According to r2SCAN+rVV10 shifted to the HSE06 gap, C10H12CoN2O6S (C2/c) has a refractive index at long wavelengths of 1.71, an electronic permittivity of 2.94, a refractive index at 589 nm of 1.75, a birefringence at long wavelengths of 0.298, a birefringence at 589 nm of 0.335 and a Abbe number of 27.
At the r2SCAN+U+rVV10 shifted to the HSE06 gap level, Na2SrMnCl6 (R3) shows a refractive index at long wavelengths of 1.67, an electronic permittivity of 2.78, a refractive index at 589 nm of 1.69, a birefringence at long wavelengths of 0.005, a birefringence at 589 nm of 0.005 and a Abbe number of 44.
According to r2SCAN+rVV10 shifted to the HSE06 gap, C13H7F4N (Pc) has a refractive index at long wavelengths of 1.88, an electronic permittivity of 3.52, a refractive index at 589 nm of 2.01, a birefringence at long wavelengths of 0.161, a birefringence at 589 nm of 0.257 and a Abbe number of 7.0.
At the r2SCAN shifted to the HSE06 gap + spin-orbit coupling level, Cs3Na3PbBr8 (R-3m) shows a refractive index at long wavelengths of 1.77, an electronic permittivity of 3.13, a refractive index at 589 nm of 1.82, a birefringence at long wavelengths of 0.002, a birefringence at 589 nm of 0.004 and a Abbe number of 20.
At the r2SCAN+rVV10 shifted to the HSE06 gap level, RbHCl2 (R-3m) shows a refractive index at long wavelengths of 1.48, an electronic permittivity of 2.19, a refractive index at 589 nm of 1.49, a birefringence at long wavelengths of 0.159, a birefringence at 589 nm of 0.170 and a Abbe number of 47.
At the r2SCAN+rVV10 shifted to the HSE06 gap level, Rb4TeS (P4/mmm) shows a refractive index at long wavelengths of 1.83, an electronic permittivity of 3.36, a refractive index at 589 nm of 1.94, a birefringence at long wavelengths of 0.012, a birefringence at 589 nm of 0.016 and an onset of direct absorption at 1 per μm of 3.05 eV.
According to r2SCAN shifted to the HSE06 gap, AgZn2F5 (Cmcm) has a refractive index at long wavelengths of 1.57, an electronic permittivity of 2.46, a refractive index at 589 nm of 1.58, a birefringence at long wavelengths of 0.006, a birefringence at 589 nm of 0.006 and a Abbe number of 57.
According to r2SCAN shifted to the HSE06 gap, BaPO3F (P21/c) has a refractive index at long wavelengths of 1.62, an electronic permittivity of 2.61, a refractive index at 589 nm of 1.63, a birefringence at long wavelengths of 0.012, a birefringence at 589 nm of 0.012 and a Abbe number of 78.